[r2SCAN] MoP (P-6m2), dissolved Ru, rich limits set by the pure elements or spontaneous vacancies, ignoring other compounds (remark: this method missed its lab check; this route is in doubt): equilibrium activation energy Q for diffusion via Mo vacancies in the Mo-rich limit, measured from its lowest-energy site = 6.02 eV, activation energy for P-vacancy-mediated diffusion at equilibrium under Mo-rich conditions, referenced to the most stable site = 5.16 eV, activation energy for Mo-vacancy-mediated diffusion at equilibrium under P-rich conditions, referenced to the most stable site = 4.60 eV, equilibrium activation energy Q for diffusion via P vacancies in the P-rich limit, measured from its lowest-energy site = 9.39 eV
[optB86b-vdW on r2SCAN geometries] Mo2N (No. 141), Al solute, rich limits set by the pure elements or spontaneous vacancies, ignoring other compounds (remark: the same calculation in r2SCAN missed its lab check; the host's order may not be its lowest; the perfect host can distort, which makes this less sure; may not be converged with the cell's size; this route is in doubt): equilibrium activation energy Q for diffusion via Mo vacancies in the Mo-rich limit, measured from its lowest-energy site = 3.05 eV, activation energy for Mo-vacancy-mediated diffusion at equilibrium under N-rich conditions, referenced to the most stable site = 2.80 eV
[RPBE on r2SCAN geometries] Mo2C (No. 60), Ni solute, rich limits set by the pure elements or spontaneous vacancies, ignoring other compounds (remark: the same calculation in r2SCAN missed its lab check; this route is in doubt): equilibrium activation energy Q for diffusion via Mo vacancies in the Mo-rich limit, measured from its lowest-energy site = 4.87 eV, activation energy for Mo-vacancy-mediated diffusion at equilibrium under C-rich conditions, referenced to the most stable site = 4.60 eV